Simulation summary

Cr8Ru (I4/mmm); r2SCAN (remark: doubtful: a missing or small moment may come from starting with too little spin, or none); energy of formation 0.3 eV/atom